Simulation summary

* SnPtS4 (space group C2/m), -1.5% biaxial strain in the (001) plane: PBE+D3(BJ) (remark: doubtful) hole effective mass (harmonic mean over directions) 0.575 m_e
* lanthanum lutetium oxide (space group C2/m), +1% uniaxial strain along [100]: r2SCAN meta-GGA cell length a 13.56 Å, length of lattice vector b 3.799 Å, c-axis lattice parameter 6.484 Å, density 8.134 g/cc, average nearest-neighbor distance ⟨d_NN⟩ 2.267 Å, shortest center-to-vertex distance in the La coordination polyhedron 2.349 Å